Computed values

Cd3Zn2S2Se3 in R3m, (11-20) surface, 4.1 Å film by r²SCAN → specific surface energy 0.30 J m-2
TaWMo2 in Imm2, (010) surface, 6.7 Å film by GGA-PBEsol → DOS within ~0.2 eV of E_F 0.987 states/eV per atom
Ag17Cu3 in P1, Cd substitutional on Ag (Cd_Ag) (site 13 of 17), 1-in-34 replacement by GGA-PBEsol → substitution energy E_sub -0.22 eV
SrRuFeGe2 in I-4m2, (100) slab, slab thickness = 6.1 Å by r²SCAN → specific surface energy 1.31 J m-2